We ran LAK on r2SCAN geometries on an In atom (bonded to 6 O at 2.07 to 2.40 Å) in amorphous In-Ga-Zn-O (In:Ga:Zn = 3:1:2) (undefected host, quenched structure no. 6) (remark: such values missed their lab check, which had only other elements; a learned potential made the glass) and found that its quadrupole coupling C_Q of ¹¹⁵In is 291 MHz.
We ran LAK on r2SCAN geometries on an In atom (bonded to 6 O at 2.08 to 2.37 Å) in amorphous In-Ga-Zn-O (In:Ga:Zn = 4:1:1) (undefected host, quenched structure no. 2) (remark: such values missed their lab check, which had only other elements; a learned potential made the glass; the sign means little, as η is near 1) and found that its quadrupole coupling C_Q of ¹¹⁵In is 238 MHz.
We ran DFT-r2SCAN on an In atom (with a share of the trapped electrons; neighbours O at 2.10, 2.23 and 2.26 Å; nearest metal Zn at 2.55 Å; 2.17 Å from the defect) at an O vacancy holding one H (charge -1; as H on metal; the missing O was bonded to 2 In, 1 Ga and 1 Zn; nearest metals Ga at 2.0 Å, In at 2.2 Å, In at 2.2 Å, Zn at 2.3 Å and In at 3.4 Å) in amorphous In-Ga-Zn oxide (In:Ga:Zn = 5:1:3) (remark: such values missed their lab check, which had only other elements; a learned potential made the glass; it may ionize in a larger cell; metals trap two of the electrons, and in HSE06 such forms are almost never as stable as charge +1) and found that its quadrupole coupling C_Q of ¹¹⁵In is -415 MHz and its field-gradient asymmetry η is 0.41.
When an In atom (bonded to 5 O; 3.92 Å from the defect) at an O vacancy (charge +2; the missing O was bonded to 1 In and 2 Zn; nearest metals In at 2.3 Å, Zn at 2.6 Å, Zn at 2.9 Å, Zn at 2.9 Å and Zn at 3.1 Å) in amorphous In-Ga-Zn-O (In:Ga:Zn = 1:3:6) is calculated with LAK on r2SCAN geometries (remark: such values missed their lab check, which had only other elements; a learned potential made the glass), the quadrupole coupling C_Q of ¹¹⁵In is 234 MHz.
We ran DFT-r2SCAN on an In atom (bonded to 6 O at 2.07 to 2.49 Å) in amorphous In-Ga-Zn-O (In:Ga:Zn = 2:2:1) (undefected host, quenched structure no. 8) (remark: such values missed their lab check, which had only other elements; a learned potential made the glass) and found that its quadrupole coupling C_Q of ¹¹⁵In is -283 MHz and its field-gradient asymmetry η is 0.13.
We ran DFT-r2SCAN on an In atom (bonded to 6 O at 2.06 to 2.30 Å) in amorphous In-Ga-Zn-O (In:Ga:Zn = 3:1:1) (undefected host, quenched structure no. 2) (remark: such values missed their lab check, which had only other elements; a learned potential made the glass; the sign means little, as η is near 1) and found that its quadrupole coupling C_Q of ¹¹⁵In is 194 MHz and its field-gradient asymmetry η is 0.94.
When an In atom (bonded to 6 O at 2.14 to 2.26 Å) in amorphous In-Ga-Zn-O (In:Ga:Zn = 5:1:6) (undefected host, quenched structure no. 4) is calculated with r2SCAN with semicore states (remark: such values missed their lab check, which had only other elements; a learned potential made the glass), the quadrupole coupling C_Q of ¹¹⁵In is 154 MHz.
When an In atom (bonded to 5 O; 2.65 Å from the defect) at interstitial H (charge +1; as a hydroxyl; nearest metals In at 2.4 Å, In at 2.6 Å, Zn at 2.8 Å, Zn at 2.8 Å and Ga at 2.8 Å) in a-InGaZnO4 model prepared by cooling at 270 K/ps is calculated with DFT-r2SCAN (remark: such values missed their lab check, which had only other elements; a learned potential made the glass; the sign means little, as η is near 1), the quadrupole coupling C_Q of ¹¹⁵In is -252 MHz and the field-gradient asymmetry η is 0.95.
We ran LAK on r2SCAN geometries on an In atom (bonded to 5 O; to 6 O without the defect; 3.55 Å from the defect) at interstitial H (charge +1; as a hydroxyl; nearest metals In at 2.4 Å, In at 2.7 Å, In at 2.8 Å, In at 2.9 Å and In at 3.3 Å) in amorphous In-Zn mixed oxide with a molar In-to-Zn ratio of 2:1 (remark: such values missed their lab check, which had only other elements; a learned potential made the glass) and found that its quadrupole coupling C_Q of ¹¹⁵In is -221 MHz.
We ran DFT-r2SCAN on an In atom (bonded to 6 O; 3.47 Å from the defect) at an O vacancy holding one H (charge -1; as H on metal; the missing O was bonded to 3 In and 1 Zn; nearest metals In at 1.7 Å, In at 2.0 Å, In at 2.3 Å, In at 3.5 Å and In at 3.9 Å) in amorphous In-Ga-Zn-O (In:Ga:Zn = 10:1:1) (remark: such values missed their lab check, which had only other elements; a learned potential made the glass; it may ionize in a larger cell; metals trap two of the electrons, and in HSE06 such forms are almost never as stable as charge +1; the sign means little, as η is near 1) and found that its quadrupole coupling C_Q of ¹¹⁵In is 232 MHz and its field-gradient asymmetry η is 0.96.
We ran r2SCAN with semicore states on an In atom (bonded to 4 O at 2.04 to 2.11 Å) in amorphous In-Ga-Zn oxide (In:Ga:Zn = 2:1:1) (defect-free, quenched sample 7) (remark: such values missed their lab check, which had only other elements; a learned potential made the glass; the sign means little, as η is near 1) and found that its quadrupole coupling C_Q of ¹¹⁵In is 231 MHz.
When an In atom (bonded to 6 O; 3.58 Å from the defect) at an O vacancy holding one H (charge +1; as H on metal; the missing O was bonded to 1 In and 3 Zn; nearest metals In at 1.9 Å, Zn at 2.0 Å, Zn at 2.0 Å, Zn at 2.3 Å and Zn at 3.4 Å) in amorphous In-Zn mixed oxide with a molar In-to-Zn ratio of 1:3 is calculated with LAK on r2SCAN geometries (remark: such values missed their lab check, which had only other elements; a learned potential made the glass; includes a lasting rearrangement of the glass), the quadrupole coupling C_Q of ¹¹⁵In is 199 MHz.
When an In atom (bonded to 6 O at 2.11 to 2.57 Å) in amorphous In-Ga-Zn-O (In:Ga:Zn = 3:2:1) (undefected host, quenched structure no. 2) is calculated with DFT-r2SCAN (remark: such values missed their lab check, which had only other elements; a learned potential made the glass), the quadrupole coupling C_Q of ¹¹⁵In is 283 MHz and the field-gradient asymmetry η is 0.11.
When an In atom (bonded to 5 O at 2.07 to 2.32 Å) (the higher in coupling of 2 such) in am-In2O3 (undefected host, quenched structure no. 2) is calculated with r2SCAN with semicore states (remark: such values missed their lab check, which had only other elements; a learned potential made the glass; the sign means little, as η is near 1), the quadrupole coupling C_Q of ¹¹⁵In is 216 MHz.
We ran r2SCAN with semicore states on an In atom (bonded to 5 O at 2.07 to 2.18 Å) in amorphous In-Ga mixed oxide with a molar In-to-Ga ratio of 1:2 (undefected host, quenched structure no. 1) (remark: such values missed their lab check, which had only other elements; a learned potential made the glass) and found that its quadrupole coupling C_Q of ¹¹⁵In is -266 MHz.
When an In atom (bonded to 5 O; 2.60 Å from the defect) at interstitial H (charge -1; as a hydroxyl; nearest metals Ga at 2.4 Å, Ga at 2.4 Å, In at 2.6 Å, In at 2.6 Å and Ga at 3.0 Å) in amorphous In-Ga-Zn oxide (In:Ga:Zn = 1:3:2) is calculated with LAK on r2SCAN geometries (remark: such values missed their lab check, which had only other elements; a learned potential made the glass; it may ionize in a larger cell; metals trap two of the electrons, and in HSE06 such forms are almost never as stable as charge +1), the quadrupole coupling C_Q of ¹¹⁵In is 163 MHz.
When an In atom (bonded to 5 O; to 6 O without the defect; 2.38 Å from the defect) at an O vacancy holding one H (charge +1; as H on metal; the missing O was bonded to 3 In and 1 Ga; nearest metals Ga at 1.8 Å, In at 2.3 Å, In at 2.4 Å, In at 2.8 Å and In at 3.7 Å) in amorphous In-Ga mixed oxide with a molar In-to-Ga ratio of 3:1 is calculated with DFT-r2SCAN (remark: such values missed their lab check, which had only other elements; a learned potential made the glass), the quadrupole coupling C_Q of ¹¹⁵In is 193 MHz and the field-gradient asymmetry η is 0.58.
When an In atom (bonded to 5 O; 3.52 Å from the defect) at an O vacancy (charge +2; the missing O was bonded to 1 In and 2 Ga; nearest metals Ga at 2.0 Å, In at 2.4 Å, Ga at 2.6 Å, Zn at 2.6 Å and In at 3.2 Å) in amorphous In-Ga-Zn-O (In:Ga:Zn = 1:2:1) is calculated with DFT-r2SCAN (remark: such values missed their lab check, which had only other elements; a learned potential made the glass; includes a lasting rearrangement of the glass), the quadrupole coupling C_Q of ¹¹⁵In is 135 MHz and the field-gradient asymmetry η is 0.34.
When an In atom (bonded to 5 O at 2.06 to 2.17 Å) in amorphous In-Ga oxide (In:Ga = 1:1) (defect-free, quenched sample 1) is calculated with HSE06 on r2SCAN geometries (remark: such values missed their lab check, which had only other elements; a learned potential made the glass; the sign means little, as η is near 1), the quadrupole coupling C_Q of ¹¹⁵In is -225 MHz.
We ran LAK on r2SCAN geometries on an In atom (bonded to 6 O; 3.70 Å from the defect) at an O vacancy holding one H (charge -1; as H on metal; the missing O was bonded to 2 In and 1 Ga; nearest metals Ga at 1.7 Å, In at 2.1 Å, Zn at 2.7 Å, In at 3.4 Å and Zn at 3.5 Å) in amorphous In-Ga-Zn-O (In:Ga:Zn = 4:2:3) (remark: such values missed their lab check, which had only other elements; a learned potential made the glass; it may ionize in a larger cell; metals trap two of the electrons, and in HSE06 such forms are almost never as stable as charge +1; includes a lasting rearrangement of the glass) and found that its quadrupole coupling C_Q of ¹¹⁵In is -159 MHz.